- surface monovacancy on fcc Cu(100), bulk-terminated surface: r²SCAN (remark: this method missed its lab check on pure metals' adatoms) barrier height for migration 0.49 eV, activation energy of diffusion, formation plus migration 1.08 eV
- amorphous Ga-Zn oxide (Ga:Zn = 2:1), O atom (neighbours Ga at 1.80 Å (which has 4 O), Ga at 1.85 Å (4 O), Zn at 2.00 Å (4 O); 3.36 Å from the defect) at an O vacancy (charge +2; the missing O was bonded to 2 Ga and 1 Zn; nearest metals Zn at 2.6 Å, Ga at 2.9 Å, Ga at 3.0 Å, Ga at 3.1 Å and Ga at 3.2 Å): r2SCAN ΔSCF (remark: not checked against measurements; a learned potential made the glass; without the cell's charged background, about 0.2 eV higher per unit of positive charge) O 1s core-level binding energy shift relative to the O average in the defect-free film 0.10 eV
- BCl₃/α-cristobalite SiO₂(101), surface groups: 2.4 OSiMe3 nm⁻² + 2.4 OH nm⁻², coverage 0.61 per nm², reacted: split into BCH3Cl2 (with CH3 from the surface, unbound) and Cl (on Si), 1 B-Cl bond opened: ωB97M-V//r2SCAN+rVV10 (remark: not checked against measurements; one of several forms of this termination; other products may be lower) reactive adsorption energy from the gas (negative if exothermic) -1.06 eV
- the gas-phase dissociation SiF3Cl⁻ → SiF3⁻ + Cl: ωB97M-V//ωB97X-D3(BJ) (remark: not checked against measurements) reaction energy for dissociation at 0 K 2.65 eV
- unsupported 8-cation-layer (011) slab cleaved from ferroelectric o-HfO₂ (Pca21), polar along c, added NH₂⁻/H⁺ ion pairs at 1 per 37 Å² cell, anion on the positive face and cation on the negative: r2SCAN+rVV10 (remark: not checked against measurements) average cation–NH₂ bond length for 1-fold coordinated NH₂ on the positive polar surface 2.03 Å, ⟨q_Bader⟩ for NH₂ coordinated by 1 cation on the positive polar face -0.58 e, mean bond length of oxygen with 2 cation neighbours on the positively polarised face 1.97 Å, average Bader charge of 2-fold coordinated O on the positive polar surface -1.25 e, mean bond length of oxygen with 3 cation neighbours on the positively polarised face 2.09 Å, average Bader charge of 3-fold coordinated O on the positive polar surface -1.30 e
- gas-phase DI process e⁻ + Mo(CO)(PH₃) → 2e⁻ + Mo(CO)⁺ + PH₃: B2GP-PLYP-D3(BJ)//ωB97X-D3(BJ) (remark: not checked against measurements; a ground state's spin is unsure; the neutral has a lower form) reaction threshold energy from thermochemistry at 0 K 7.73 eV
- bare Pt(111) slab, one impact of a neutral 6.8 eV Xe atom, projectile launched 45° from the normal, aimed to miss one top-layer platinum atom by 0.94 Å and another by 1.90 Å, 0 K substrate, depths taken from the highest host atom, negative above it: r2SCAN molecular dynamics (remark: one trajectory, not a mean) change in potential energy ΔU at t = 108.8 fs 1.75 eV, change in potential energy ΔU at t = 134.4 fs 1.96 eV, change in potential energy ΔU at t = 189 fs 1.71 eV, change in potential energy ΔU at t = 241.5 fs 1.57 eV, change in potential energy ΔU at t = 293.5 fs 1.37 eV, change in potential energy ΔU at t = 345.8 fs 0.79 eV
- monoclinic Ga₂O₃, Re_Ga, at the 4i position with 6 O nearest neighbours at 2.00 Å on average: r²SCAN (remark: the spin is unsure) Re site-projected magnetic moment inside the PAW augmentation sphere, defect charge +1 2.53 μB
- N dopant at the O site of amorphous In-Zn-O with cation ratio In:Zn = 5:1, at an O site originally bonded to Zn at 2.04 Å, In at 2.27 Å, In at 2.32 Å, In at 2.43 Å, In at 2.53 Å: HSE (remark: a learned potential made the glass; not checked against measurements, and a related check on crystals missed; the RPA puts such levels lower in energy; one site in one model) trap depth Ec − Et (1+/1−) 0.30 eV
- metal-insulator-metal structure with Pt(111) electrodes and an amorphous HfO₂ dielectric, Hf atom (bonded to 5 O at 2.02 to 2.19 Å and 2 Pt at 2.63 to 3.39 Å; 2.3 Å into the amorphous HfO2 from the electrode's outer plane) in a stack: r2SCAN ΔSCF (remark: atoms' shifts narrowly missed their lab check; one small model of the interface; the stack has a lower, rebuilt form; the shift's zero is unsure by a few tenths of an eV; the frozen core made Hf's shifts 21% too large in test molecules) ΔBE(Hf 4f) vs. the mean in amorphous HfO₂ at 3–5.5 Å from the metal -0.54 eV
- amorphous Al2O3 with 7.2 OH per nm², reaction O-H* + MoO2Br2 → O-MoO2Br* + HBr at a full inhibitor layer of (dimethylamino)trimethylsilane (bound by SiMe3(NMe2) + H* → SiC3H9* + C2H7N; 2.7 per nm²), less one molecule per cell,, 1.11 nm² cell, gas at 10 Pa: transition-state theory on r2SCAN+rVV10 (remark: not checked against measurements; one patch of a glass that a learned potential made; the slab has a lower form; with estimated vibrations) log10 of the desorption rate constant of the gaseous product in s⁻¹ at 400 °C 12.4, log10 of the reaction probability at 400 °C 0.0
- a single Rh adatom at a B step (with a triangular microfacet), with In in every second site of its edge, of Rh(111): RPBE (remark: the same calculation in r2SCAN+rVV10 missed its lab check on barriers; the adatom is metastable, as it's lower once it enters or rearranges the surface; the added element's arrangement is assumed) Ea for hopping on the upper terrace 0.177 eV, diffusion barrier for hopping along the lower step edge 0.624 eV, downhill hopping barrier across the step, from the upper edge 0.795 eV, ES barrier for descent by hopping, E_saddle(step) − E_saddle(terrace) 0.636 eV, step-edge exchange barrier for downward transport, referenced to the adatom at the upper edge 0.186 eV, Ehrlich–Schwoebel barrier for exchange (step-descent saddle energy minus terrace saddle energy) 0.027 eV